HSE06@PBE run on Ge₃N₈Si₃ in P-6, biaxial ε_∥ = -1%, (0001) plane finished: calculated smallest direct gap = 4.913 eV